{"formula": "MgPbS2", "sg": "C2/m", "xc": "PET-OMat-S (machine-learned potential)", "formation energy [eV/atom]": -0.93}
{"formula": "Ti2Mo2SeTe7", "sg": "P3m1", "case": "bismuth dopant on a tellurium site (BiTe) (site 2 of 7), substituted fraction x = 1/21", "xc": "r2SCAN+SOC", "remark": "doubtful: it includes the strain energy of another functional's geometry", "substitution energy [eV]": 1.39}
{"formula": "SrO6Cl2", "sg": "Fdd2", "xc": "DD-r2SCANH", "calculated widest gap near the Fermi level [eV]": 9.418, "calculated gap between filled and empty levels [eV]": 9.418}
{"formula": "RbNaTlBi", "case": "(11-20) film, about 11 Å thick (on the ordered crystal's own axes), with In for the outermost Na", "xc": "r2SCAN", "ionization energy [eV]": 3.55}